{"compound": "Mo2C", "space_group": "Pbcn", "system": "Na migration by the vacancy mechanism, on Mo's site, paired with a vacancy of Mo, axes a < c < b", "method": "RPBE on r2SCAN geometries", "remark": "not checked against measurements; activation energies built on it missed their lab check", "migration barrier (along [20-1]) [eV]": 3.41, "upper bound on the migration barrier (in all three dimensions) [eV]": 3.41, "top of the highest hop in which the guest moves (above the lowest guest-vacancy pair) [eV]": 3.27}
{"compound": "NbSi₂", "space_group": "P6₂22, hexagonal", "system": "Niᵢ diffusion", "method": "r²SCAN", "remark": "not checked against measurements", "migration barrier (along [100]) [eV]": 2.24, "migration barrier (in all three dimensions) [eV]": 2.50, "solution energy at the highest saddle (against bulk Ni) [eV]": 3.08}
{"compound": "MoC", "space_group": "P-6m2", "system": "Ge migration by the vacancy mechanism, on Mo's site, paired with a vacancy of Mo", "method": "RPBE on r2SCAN geometries", "remark": "not checked against measurements; activation energies built on it missed their lab check", "migration barrier (within the (001) plane) [eV]": 2.71, "upper bound on the migration barrier (in all three dimensions) [eV]": 3.26, "top of the highest hop in which the guest moves (above the lowest guest-vacancy pair) [eV]": 0.40}
{"compound": "diffusion of the pair of substitutional Mn and a vacancy on Al sites in bulk L12 Al3Sc", "method": "r²SCAN", "remark": "not checked against measurements", "migration barrier [eV]": 1.18}